Calculated properties

Ca13Pr2 in P-1 was studied in r2SCAN, where its G-modulus equals 10 GPa and its Young's modulus E equals 24 GPa.
DyMnFe in Imma was studied in r2SCAN, where its G-modulus equals 29 GPa and its Young's modulus E equals 75 GPa.
Within r2SCAN, cubic Ni<sub>7</sub>Fe in Fm-3m is found to have a G-modulus of 105 GPa and a Young's modulus E of 271 GPa.
Within r2SCAN, monoclinic MoTi<sub>5</sub>N<sub>6</sub> in C2/m is found to have a G-modulus of 181 GPa and a Young's modulus E of 454 GPa.